We ran DFT (r2SCAN) on LaPdGa3 (I-4m2) and found that its unsigned quadrupole coupling constant (QCC) of Pd is 53.0 MHz and its Pd NQR frequency ν$_{NQR}$ (highest line) is 15.9 MHz.
We ran DFT (r2SCAN) on ScNiSn$_{2}$ (No. 63) and found that its unsigned quadrupole coupling constant (QCC) of Ni is 5.82 MHz and its Ni NQR frequency ν$_{NQR}$ (highest line) is 3.04 MHz.